Simulation summary

Calculations on the band of the antisymmetric N-C stretch of CH3 bonded to N (3 modes per cell) at the reacting site after the step Ge-O-H* + Hf(NMe2)4 → Ge-O-Hf(NMe2)3* + HNMe2 (earlier: GeCl4 binds at O-H and loses Cl as HCl, then H2O replaces the grafted group's Cl with OH, releasing HCl (three times)) on α-cristobalite SiO$_{2}$(101) surface with 4.9 single silanol groups per nm² (1.6 nm² cell) with GGA-PBEsol (remark: such values missed their lab check in r2SCAN+rVV10; the product may have lower forms) yield a harmonic wavenumber (intensity-weighted mean) of 1167 cm-1.